aqueous-phase ligand exchange [Cu(NO3)(H2O)3] + NO3⁻ ⇌ [Cu(NO3)2(H2O)2]⁻ + H2O, ligand, in any protonation state: nitrate; ωB97M-V/SMD//B3LYP-D4 with 12 explicit outer waters (remark: this method missed its lab check; the method's mean absolute error on like measurements is 1.8 log units); log10 of the association constant at 25 °C: 0.2; standard molar Gibbs energy of reaction at 25 °C: -1.0 kJ/mol
aqueous-phase ligand substitution step [Ru(H2O)6]²⁺ + NH3 ⇄ [Ru(NH3)(H2O)5]²⁺ + H2O; r2SCAN-D4/SMD//B3LYP-D4 with no outer waters (remark: the same calculation in ωB97M-V/SMD missed its lab check; the method's mean absolute error on like measurements is 8.8 log units); log10 of the association constant at 25 °C: 10.7
[Ga(H2O)6]^3+ + C3H5NO2S^2- = [Ga(C3H5NO2S)(H2O)3]^+ + 3 H2O (aqueous), ligand, in any protonation state: L-cysteinate; LC-ωPBE-D3(BJ)/SMD//B3LYP-D4 with no outer waters (remark: the same calculation in ωB97M-V/SMD missed its lab check; the method's mean absolute error on like measurements is 8.8 log units); log10 of the association constant at 25 °C: 44.8
the aqueous equilibrium [Cu(H2O)4]⁺ + S2O3²⁻ ⇌ [Cu(S2O3)(H2O)3]⁻ + H2O, ligand, in any protonation state: thiosulfate; ωB97M-V/SMD//B3LYP-D4 with 12 explicit outer waters plus a DLPNO-CCSD(T) correction found without them (remark: the same calculation in ωB97M-V/SMD missed its lab check; the method's mean absolute error on like measurements is 2.3 log units); log10 of the association constant at 25 °C: 12.0